Crystal & System & Functional & Remark & Harmonic wavenumber [cm-1] \\
\hline
SiO$_{2}$ (amorphous, surface OH: 4.1 nm⁻²) & band of the Si-O stretch of O bonded to Ru and Si (mixed with the Si-O stretch of OH bonded to Si; the lower in wavenumber of 2 such; one mode per cell) at the reacting site after the step O-H* + O-Ru(C5H5)* → (O)2Ru* + CpH (earlier: RuCp2 binds at O-H and loses Cp as CpH), 1.5 nm² cell & rev-vdW-DF2 & such values missed their lab check in r2SCAN+rVV10; one small patch, and a learned potential made the glass; the product may have lower forms & 871 \\